[GGA-PBEsol] tin dioxide (SnO2) [P21/c]: average nearest-neighbor distance at the 4-coordinate Sn site = 2.016 Å